ScGe (Cmcm) | r²SCAN | mean interband ε2 from 800 to 2500 nm: 20